Simulation summary

- amorphous (SnO<sub>2</sub>)<sub>0.62</sub>(ZnO)<sub>0.38</sub>: r2SCAN with HSE06's shift (remark: a learned potential made the glass) refractive index at a wavelength of 633 nm 2.063
- amorphous (TiO<sub>2</sub>)<sub>0.57</sub>(ZrO<sub>2</sub>)<sub>0.23</sub>(PbO)<sub>0.2</sub>: r2SCAN with HSE06's shift (remark: a learned potential made the glass) calculated E<sub>g</sub> (Tauc) 3.84 eV, refractive index at a wavelength of 633 nm 2.334
- amorphous (In<sub>2</sub>O<sub>3</sub>)<sub>0.717</sub>(WO<sub>3</sub>)<sub>0.23</sub>(Al<sub>2</sub>O<sub>3</sub>)<sub>0.053</sub>: r2SCAN+rVV10 (remark: a learned potential made the glass) density (d) 6.785 g/cc, modulus of elasticity 94.5 GPa, ⟨CN_cation⟩ 5.58, mean bond length 2.105 Å, energy of formation ΔE<sub>f</sub> -1.94 eV per atom
- amorphous Ge<sub>34</sub>Sb<sub>13</sub>Te<sub>23</sub>S<sub>30</sub>: r2SCAN with HSE06's shift (remark: a learned potential made the glass) refractive index at a wavelength of 1550 nm 3.994